{"compound": "R-3m Ba3Nb2O8(01-15) on P63/mmc K3P(10-11)", "method": "r2SCAN+rVV10", "work of separation [J/m2]": 0.55, "minimum atom–atom distance between film and substrate [Å]": 2.56, "interfacial dipole energy [eV]": 1.32}
{"compound": "TiAlN₂ (001) (P4/mmm) [rock salt (100)] contact on HgCdTe₂ (001) (P4̄m2) [zincblende (100)]", "method": "r2SCAN+rVV10 with HSE06 band edges", "remark": "this method failed a lab check: a barrier's change between two metals on one substrate", "Schottky barrier to the conduction band [eV]": -0.38, "Schottky barrier to the valence band [eV]": 0.81}
{"compound": "ZnTe (110) (F4̄3m)/RbDyO₂ (101̄4) (R3̄m) junction", "method": "r2SCAN+rVV10 with HSE06 band edges", "remark": "4f levels left out", "valence band offset ΔEv (positive if lower in RbDyO₂) [eV]": 1.18, "conduction band offset ΔEc (positive if lower in RbDyO₂) [eV]": -1.82}
{"compound": "C2/m AlWO4(20-1) on F-43m BeTe(110)", "method": "r2SCAN+rVV10", "work of separation [J/m2]": 0.49, "minimum atom–atom distance between film and substrate [Å]": 1.59, "interfacial dipole energy [eV]": 0.37}
{"compound": "Rh₂Sn deposited on 4H-SiC (0001)", "method": "r2SCAN with HSE06 band edges", "remark": "this method failed its lab check", "Schottky barrier to the conduction band [eV]": 1.24, "Schottky barrier to the valence band [eV]": 1.90}
{"compound": "Nb₀.₉Zr₀.₁O₂.₄₅–GaN interface", "method": "dielectric-dependent PBE0", "remark": "a learned potential made the glass", "computed insulator bandgap Eg [eV]": 5.381}
{"compound": "Ir deposited on BeTe (110)", "method": "r2SCAN", "interfacial energy γ [J/m2]": 1.33}
{"compound": "P21/m PbTi3O7(100) on Cmcm Ta3N5(001)", "method": "r2SCAN+rVV10", "work of separation [J/m2]": 1.60, "minimum atom–atom distance between film and substrate [Å]": 2.03, "interfacial dipole energy [eV]": -1.64}